Computed values

Compound	System	Method	Result
gaseous RuF3Cl⁻	quartet, anion of: chlorotrifluororuthenium	ωB97X-D3(BJ)	Hirshfeld charge q(Ru) 0.48 e; least positive fluorine partial atomic charge (Hirshfeld) -0.37 e; highest net charge on an individual fluorine atom from Hirshfeld population analysis -0.36 e; Hirshfeld charge q(Cl) -0.39 e; spin population (Hirshfeld) of the ruthenium atom 2.48; minimum Hirshfeld atomic spin population ρ_s(F) 0.13
second intermediate in the aqueous cleavage of the B-N bond of B(NH2)(OH)-NHB(NH2)2 (a cluster model of boron nitride) by OH⁻	3 further explicit waters, etchant at 1 mol/L, associative path; at this point: adduct	B3LYP-D4/C-PCM	length of the B–N bond to the leaving group 1.691 Å